| crystal | space group | case | theory | remark | result |
|---|---|---|---|---|---|
| amorphous W72Si18C10 | - | melt-quenched | GGA-PBEsol | a learned potential made the glass | density 16.1 g/cm³ |
| Ni(iPr-dad)2 adsorbed on Ni/Si-terminated NiSi(111) precovered with 3.9 I per nm² | - | 1.54 nm² cell, iPr-dad: 1,4-diisopropyl-1,4-diazabutadiene | RPBE//rev-vdW-DF2 | the same calculation in rev-vdW-DF2 missed its lab check on clean surfaces | adsorption energy (negative if bound) 0.58 eV |
| B-for-W substitution in amorphous WSi2 | - | mean of the per-site values | r²SCAN | not checked against measurements; a learned potential made the glass | substitution energy (against bulk B and bulk W) 1.83 eV |
| a-Ga-Zn-O (cation ratio Ga:Zn = 1:1) | - | O atom (of those within 4 Å) whose 1s level changes most at interstitial H (charge -1) | HSE06 ΔSCF on r²SCAN geometries | not checked against measurements; a learned potential made the glass; without the cell's charged background, about 0.2 eV higher per unit of positive charge; some sites aren't minima in HSE06; some sites include a lasting rearrangement of the glass; most sites probably have a lower form | core-level O 1s binding-energy shift (relative to its element's mean in the defect-free film, mean over 34 sites) -0.40 eV; core-level O 1s binding-energy shift (relative to its element's mean in the defect-free film, lowest of 34 sites) -1.42 eV; core-level O 1s binding-energy shift (relative to its element's mean in the defect-free film, highest of 34 sites) 0.62 eV; core-level O 1s binding-energy shift (relative to its element's mean in the defect-free film, mean over the 9 sites where it's bonded to 2 Ga and 1 Zn) -0.43 eV; core-level O 1s binding-energy shift (relative to its element's mean in the defect-free film, mean over the 6 sites where it's bonded to 2 Ga and 2 Zn) -0.32 eV; core-level O 1s binding-energy shift (relative to its element's mean in the defect-free film, mean over the 8 sites where it's bonded to 1 Ga and 2 Zn) -0.75 eV |
| Ge-I | - | Sb on a lattice site complexed with Sn on a lattice site, experimental lattice constants, q = +1 | r²SCAN | such values missed their lab check; one k-point can split like atoms by about 0.3 eV | initial-state Ge 2p binding-energy shift from the perfect crystal (mean over 3 atoms 3.2 Å from the defect's centre) 0.10 eV; initial-state Ge 2p binding-energy shift from the perfect crystal (mean over 3 atoms 3.3 Å from the defect's centre) 0.43 eV; initial-state Ge 2p binding-energy shift from the perfect crystal (mean over 6 atoms 4.2 Å from the defect's centre) 0.25 eV; initial-state Ge 2p binding-energy shift from the perfect crystal (mean over 3 atoms 5.1 Å from the defect's centre, the lower in value of 2 sorts there) 0.15 eV; initial-state Ge 2p binding-energy shift from the perfect crystal (mean over 3 atoms 5.1 Å from the defect's centre, the higher in value of 2 sorts there) 0.21 eV |
| intermediate in the aqueous cleavage of the Si-N bond of SiCl(OH)2-NHSiH3 (a cluster model of nitride with leftover Cl) by H3PO4 with H3O⁺ | - | 3 further explicit waters, etchant at 1 mol/L, its parts already together, associative path; at this point: adduct | B3LYP-D4/C-PCM | - | Si-N distance (bond to the leaving group) 1.912 Å |
| zinc blende CdTe | - | Cl dopant on a Te site complexed with a Na dopant on a Cd site, charge 0, atom: Cl with 1 Na at 2.69 Å and 3 Cd at 2.86 to 2.88 Å, part of the defect | PBEsol ΔSCF on r²SCAN geometries | such values missed their lab check, which had only other elements | core-level Cl 2p binding-energy shift (relative to Cl on Te's site at charge +1) -0.06 eV |
| Mo3Si | #223 | Cd dopant on a Mo site | RPBE on r²SCAN geometries | not checked against measurements | solution energy (against bulk Cd and bulk Mo) 3.37 eV |
| gas-phase dissociative ionization e⁻ + VCp(OH) → VCp + OH⁺ + 2 e⁻ | - | - | PBE0-D3(BJ)//ωB97X-D3(BJ) | not checked against measurements | thermochemical threshold energy at 0 K 18.24 eV |
| amorphous In-Ga oxide (In:Ga = 3:1) | - | O atom (bonded to 4 In; 3.82 Å from the defect) at interstitial H (charge -1; as a hydroxyl; nearest metals In at 2.6 Å, In at 2.6 Å, In at 3.0 Å, In at 3.0 Å and Ga at 3.2 Å) | r²SCAN | such values missed their lab check; a learned potential made the glass; it may ionize in a larger cell; metals trap two of the electrons, and in HSE06 such forms are almost never as stable as charge +1; includes a lasting rearrangement of the glass | quadrupole coupling C_Q of ¹⁷O -1.17 MHz; field-gradient asymmetry η 0.88 |
| MgAl2O4 spinel | #227 | interstitial Au | r²SCAN | - | distance from the Au atom to its nearest neighbour, O (charge +5) 1.98 Å; distance from the Au atom to its nearest neighbour, O (charge +3) 1.86 Å; distance from the Au atom to its nearest neighbour, O (charge +2) 1.86 Å; distance from the Au atom to its nearest neighbour, O (charge +1) 1.88 Å; distance from the Au atom to its nearest neighbour, O (charge -1) 2.25 Å |
| a-In-Ga-O (cation ratio In:Ga = 1:5) | - | Ga atom (bonded to 4 O; 3.22 Å from the defect) at an O vacancy (charge +2; the missing O was bonded to 1 In and 2 Ga; nearest metals Ga at 1.7 Å, Ga at 2.3 Å, In at 2.5 Å, Ga at 3.0 Å and Ga at 3.2 Å) | LAK on r²SCAN geometries | such values missed their lab check; a learned potential made the glass | quadrupole coupling C_Q of ⁷¹Ga -19.6 MHz |
| missing Si atom close to the Si2N2O/Si(001) heterointerface | - | 0.9 Å into the Si from interface 2, at a site bonded to 1 N + 1 O + 2 Si, Fermi level at the VBM of Si, against Si | r²SCAN | one site in one model; its rebonding leaves an atom further out short of a bond; not checked against measurements | formation energy (charge +2) 3.09 eV |
| clean (111) surface of copper | - | C atom (bonded to 3 H and C; 3.5 Å above the adsorbate-free surface's top heavy atom; one of 3 alike) of intact adsorbed Si(OEt)4, θ = 0.67 nm⁻² | r²SCAN ΔSCF on r²SCAN+rVV10 geometries | its lab check passed, but had no case like this | core-level C 1s binding energy (from the Fermi level, calibrated to one measured line) 285.15 eV |
| anatase-type TiO2 with C occupying 1 of the Ti sites in 16 formula units | - | stress-free, space group P1, the ideal anatase cell's axes a ≤ b | LDA | not checked against measurements | lattice constant a 3.735 Å; lattice constant b 3.761 Å; lattice constant c 9.423 Å; volume per formula unit 33.09 Å³; largest deviation of a cell angle from 90° 0.7 degrees |
| reaction 2 Ni(iPr-amd)2(g) + 1/2 Si2Cl6(g) + 15/2 H2(g) → Ni2Si(s) + 4 CH3CH(CH3)NCHCH3(g) + 4 CH3CHCH2(g) + 3 HCl(g) + 4 NH3(g) | - | iPr-amd: N,N'-diisopropylacetamidinate | ωB97M-V with measured sublimation enthalpies and rev-vdW-DF2's formation energy of the solid | this method missed its lab check | reaction enthalpy at 298 K -0.33 eV |